Computed values

| compound | space group | case | theory | remark | result |
|---|---|---|---|---|---|
| Ag3Ba4Pd | Pmm2, #25 | platinum replacing palladium, 1 in 4 | DFT-PBEsol | - | mean density of states in a window of roughly ±0.4 eV centred on EF 0.684 states/eV per atom |
| AuZr8 | I4/mmm, #139 | (001) face, 4.2 Å film | DFT-PBEsol | - | work function φ 3.75 eV |
| O5Ti4 | I4/m, #87 | cadmium replacing titanium, 6.25% Cd | DFT-PBEsol | - | mean density of states in a window of roughly ±0.4 eV centred on EF 0.406 states/eV per atom |
| MnPd4Pt | C2/m | - | BLYP | not the ground state | mean density of states in a window of roughly ±0.4 eV centred on EF 1.119 states/eV per atom; spin polarization P close to the Fermi level 17.97 %; largest local spin magnetic moment μ_spin 3.883 μ_B |